DFT results

With HSE06, we obtain for MnP-type PdSi (Pnma) (-1.2% uniaxial strain along [001]) (remark: without LO-TO splitting) a top optical phonon of 390 cm⁻¹.

Calculations on CsScGeBr6 (P312, trigonal) (under an applied pressure of 4 GPa) with HSE06 yield a computed smallest direct gap of 3.289 eV.

With MS0, we obtain for In2AlNAs2 (P3m1, trigonal) (cell parameters taken from In2AlNSb2) a density of states within about 0.2 eV of the Fermi level of 0.118 states/eV per atom.

With r²SCAN, we obtain for ZrO2 (P42/nmc) a lowest optical phonon at the zone centre (negative if imaginary) of 102.0 cm⁻¹, a mean lattice thermal conductivity at 300 K of 5.405 W/(m K), a lattice thermal conductivity along the c axis at 300 K of 4.301 W/(m K) and a mean lattice thermal conductivity at 300 K with a single isotope of each element of 5.423 W/(m K). Measurements on it find a thermal conductivity of 2.5 W/(m K) (tetragonal, ceramic, 293 K, Y2O3-stabilised (Y-TZP)) and a thermal conductivity of 3 W/(m K) (tetragonal (Y-TZP), ceramic, yttria-stabilised).

With AM05, we obtain for InGaTe2 (P4/mmm) (at 6 GPa) a density of states within about 0.2 eV of the Fermi level of 0.413 states/eV per atom.

With r²SCAN, we obtain for ordered Cd1.5Zn0.5In (P4/mmm, tetragonal) a density of states within about 0.2 eV of the Fermi level of 0.353 states/eV per atom, a Drude plasma energy (mean over directions) of 9.329 eV, a Drude plasma energy (in the basal plane) of 9.702 eV, a Drude plasma energy (along c) of 8.537 eV, a resistivity times mean free path, ρλ (mean over directions) of 8.514 10⁻¹⁶ Ω m² and a resistivity times mean free path, ρλ (in the basal plane) of 8.043 10⁻¹⁶ Ω m².

Calculations on MgZn4SSe4 (I-4m2, tetragonal) with MS1 yield a computed smallest direct gap of 2.101 eV.

With PET-OMat-S (machine-learned potential), we obtain for CoCu5 (P2/m) a highest zone-centre vibration of the computed cell of 263.2 cm⁻¹.

With HSE06, we obtain for YC6 (R-3m, rhombohedral) (cell parameters taken from CaC6) a density of states within about 0.2 eV of the Fermi level of 0.192 states/eV per atom.

Calculations on ordered Ba0.5Sr0.25Ca0.25 (Pmmm, orthorhombic) with PBEsol yield a lattice constant a of 4.744 Å, a lattice constant b of 6.559 Å, a lattice constant c of 6.572 Å, a density of 3.267 g/cm³ and a mean distance to the nearest neighbour of 4.047 Å.

With r²SCAN, we obtain for MgCdSi2As4 (I-4, tetragonal) an energy of formation of -0.32 eV per atom.

With r2SCAN+rVV10+SOC, we obtain for Ti6HfNb2In3 (Cmmm, orthorhombic) ((001) plane strained biaxially by +2.4%) a volume of 18.8 Å³ per atom.

Calculations on Pd7In (I4/mmm, tetragonal) ([100] axis strained by +3%, remaining dimensions unchanged) with PBEsol (remark: without LO-TO splitting) yield a top optical phonon of 204 cm⁻¹.

With HISS, we obtain for SrRhSn (P4/nmm) a volume of 25.6 Å³ per atom.

With HISS, we obtain for Y3As2Bi (P-3m1, trigonal) a volume of 26.7 Å³ per atom.

Calculations on TaMnIr2 (I-4m2, tetragonal) with PBEsol (remark: not the ground state) yield an energy of formation of -0.40 eV per atom.